glassy InGaZnO4, In atom (with a share of the trapped electrons; neighbours O at 2.13, 2.18, 2.22 and 2.23 Å; nearest metal Ga at 2.63 Å; 2.56 Å from the defect) at interstitial H (charge -1; as a hydroxyl; nearest metals Zn at 2.3 Å, Ga at 2.3 Å, In at 2.6 Å, Ga at 2.7 Å and Ga at 3.2 Å) | r2SCAN meta-GGA (remark: such values missed their lab check, which had only other elements; a learned potential made the glass; it may ionize in a larger cell; metals trap two of the electrons, and in HSE06 such forms are almost never as stable as charge +1; includes a lasting rearrangement of the glass; the sign means little, as η is near 1) | quadrupole coupling C_Q of ¹¹⁵In 214 MHz | field-gradient asymmetry η 0.82
α-cristobalite SiO2(101) with 4.9 F per nm², after replacing 2.5 O per nm² by 2 F each, 1.63 nm² cell | rev-vdW-DF2//r²SCAN+rVV10 | shift of the vacuum level from the unmodified surface (against the potential deep in the slab) 0.08 eV
Si3N4(0001) (β phase, NH2: 6.0 nm⁻², NH: 6.0 nm⁻²), O atom (in C5MoO5; bonded to C; 2.7 Å above the adsorbate-free surface's top heavy atom; one of 4 alike) of the adsorbed product of the step Mo(CO)6 → Mo(CO)5* + CO, coverage 0.67 per nm² | PBEsol ΔSCF on r²SCAN+rVV10 geometries (remark: not checked against measurements; the product may have lower forms) | core-level O 1s binding-energy shift (relative to O bonded to C in gaseous hexacarbonylmolybdenum) -2.50 eV
bond scission of adsorbed CH2OH that gives CHOH* and H* on molybdenum (110) | harmonic transition-state theory on RPBE//rev-vdW-DF2 | log10 of the forward rate constant in s⁻¹ (200 °C) 7.0 | log10 of the forward rate constant in s⁻¹ (300 °C) 8.1 | log10 of the forward rate constant in s⁻¹ (400 °C) 8.8 | log10 of the backward rate constant in s⁻¹ (300 °C, per site at unit coverages) 5.8
monoclinic HfO2 in P21/c, vacancy of O next to a vacancy of O, in its lowest form at each charge | HSE06 hybrid DFT (remark: the pair may not be bound; not checked against measurements) | relaxation volume (charge +2, Fermi level at the valence band top) -0.4 Å³ | relaxation volume (charge +2, Fermi level at the conduction band bottom) -0.2 Å³ | slope of the formation energy with tensile biaxial strain in the (001) plane (charge +2, Fermi level at the valence band top) 33 meV/% | slope of the formation energy with tensile strain under uniaxial stress along [100] (charge +2, Fermi level at the valence band top) 38 meV/%
reaction Ru(tmm)(CO)3* + O* → Ru(tmm)(CO)2* + CO2* on Ru(10-11), tmm: trimethylenemethane | harmonic transition-state theory on r²SCAN+rVV10//rev-vdW-DF2 (remark: the same calculation in rev-vdW-DF2 missed its lab check on barriers; only an estimate, as no saddle converged) | log10 of the forward rate constant in s⁻¹ (200 °C, per site at unit coverages) -7.7 | log10 of the forward rate constant in s⁻¹ (300 °C, per site at unit coverages) -4.0 | log10 of the forward rate constant in s⁻¹ (400 °C, per site at unit coverages) -1.4 | log10 of the backward rate constant in s⁻¹ (300 °C, per site at unit coverages) -0.7
H/Si(100)-(2×1) at one H per dimer atom, reaction Si-H* + HfCl4 → Si-Cl* + HfHCl3, 1.18 nm² cell | optB88-vdW//r²SCAN+rVV10 (remark: r2SCAN+rVV10 missed its lab check on barriers) | activation barrier (from the adsorbed state) 1.16 eV | transition-state energy (relative to the separated reactants) 0.59 eV
hydroxyl-covered (0001) face of alpha-Al2O3 with 15.3 bridged OH groups/nm², band of the bend of OH bonded to two Al (the lower in wavenumber of 2 such; 2 modes per cell) at the reacting site before the step O-H* + Hf(OMe)4 → O-Hf(OMe)3* + MeOH, 1.4 nm² cell | r²SCAN+rVV10 (remark: not checked against measurements; less sure, as it couples to atoms that were held) | infrared intensity (per cell, field normal to the surface) 2.5 km/mol
fragmentation of surface-bound Mo(NH2)(CO)3 into surface-bound Mo(NH2)(CO)2 and CO on the (001) face of beta-Mo2N terminated by molybdenum and nitrogen | harmonic transition-state theory on optB88-vdW//rev-vdW-DF2 (remark: the same calculation in rev-vdW-DF2 missed its lab check on barriers) | log10 of the forward rate constant in s⁻¹ (200 °C) 9.7 | log10 of the forward rate constant in s⁻¹ (300 °C) 10.2 | log10 of the forward rate constant in s⁻¹ (400 °C) 10.5
ligand-exchange intermediate for NbF5(g) + AlCl3(g) → NbClF4(g) + AlCl2F(g), singlet, with both the old and the new bonds | ωB97M-V//ωB97X-D3(BJ) (remark: not checked against measurements) | enthalpy at 298 K relative to the separated reactants -119.8 kJ/mol